Calculated properties

Sn2PtS3Se3 [P3m1], -1.2% uniaxial strain along [0001]
functional: LDA
remark: doubtful: it relaxed to a cell whose proportions differ from the given one's by over 8%
mean atomic volume: 21 Å³/atom

ordered Cd0.25Hg0.25Zn0.5S [I-4]
functional: r2SCAN+D3(BJ)
mean atomic volume: 22 Å³/atom

ordered In0.75Al0.25As0.5Sb0.5 [P3m1], at 4 GPa
functional: HISS+SOC
mean atomic volume: 28 Å³/atom

TiRu5 [Amm2]
functional: SevenNet-l3i5 (machine-learned potential)
mean atomic volume: 14 Å³/atom

MgPb4SSe4 [R3m]
functional: HSE
mean atomic volume: 35 Å³/atom

V4NiZn [P4/mmm]
functional: HSE
mean atomic volume: 13 Å³/atom

KBaSeCl [P4/mmm]
functional: PET-OMAD-S (machine-learned potential)
mean atomic volume: 34 Å³/atom

LiYS2 [I4_1/amd]
functional: HSE
mean atomic volume: 20 Å³/atom

CaZnOS [P63mc], +1.5% uniaxial strain along [11-20]
functional: r²SCAN
mean atomic volume: 17 Å³/atom

ordered Sr0.5Ca0.5I0.75Br1.25 [Cm]
functional: HSE06+D3
mean atomic volume: 40 Å³/atom

Sc4Se3STe2 [C2], +2% biaxial strain in the (010) plane
functional: HSE
mean atomic volume: 27 Å³/atom

NbNi2 [Immm], +2.4% biaxial strain in the (001) plane
functional: r2SCAN+rVV10
mean atomic volume: 13 Å³/atom